GGA-PBEsol gives K2YO2 (space group P-3m1) a resistivity at 300 K of a square wire 8 nm wide of 17.1 μΩ cm.
GGA-PBEsol gives KHg (space group P-1, triclinic) a resistivity at 300 K of a square wire 8 nm wide of 65.4 μΩ cm.
GGA-PBEsol gives ScCuAl4 (space group P4/mmm, tetragonal) a resistivity at 300 K of a square wire 8 nm wide of 22.9 μΩ cm.
GGA-PBEsol predicts that CuBe (space group Pm-3m) has a resistivity at 300 K of a square wire 8 nm wide of 10.0 μΩ cm.
GGA-PBEsol predicts that Mo2RuAl4B2 (space group Cmmm, orthorhombic) has a resistivity at 300 K of a square wire 8 nm wide of 35.4 μΩ cm.
GGA-PBEsol predicts that ScBeSi (space group P63/mmc, hexagonal) has a resistivity at 300 K of a square wire 8 nm wide of 28.9 μΩ cm.